{"compound": "adsorbate-free W(110) against non-crystalline Si3N4 with 4.3 NH2 and 4.3 NH per square nanometre", "system": "initial uptake of dichlorobis(cyclopentadienyl)hafnium after the inhibitor acetic acid (100 Pa; a layer with a one-molecule gap in each cell wherever it stays), precursor pressure of 10 Pa", "method": "transition-state theory on rev-vdW-DF2//r2SCAN+rVV10 (no better than guessing on published processes)", "remark": "this method missed its lab check on sticking probabilities; first steps on ideal surfaces, not a film's selectivity; one patch of a glass that a learned potential made; the limits are for a further step that takes 1 s or no time; the reference surface relaxed to a lower form; the slab has a lower form; this approach missed its lab check on selectivity; uptake on Si3N4 may be too low; uptake on W(110) is rough", "lower bound on log10 of the ratio of uptake rates, W(110) to Si3N4, at 150 °C": 0.0, "lower bound on log10 of the ratio of uptake rates, W(110) to Si3N4, at 250 °C": -1.1, "lower bound on log10 of the ratio of uptake rates, W(110) to Si3N4, at 350 °C": -0.8, "log10(uptake rate on W(110) / uptake rate on Si3N4) at 150 °C, upper limit": 6.4, "log10(uptake rate on W(110) / uptake rate on Si3N4) at 250 °C, upper limit": 5.7, "log10(uptake rate on W(110) / uptake rate on Si3N4) at 350 °C, upper limit": 4.9}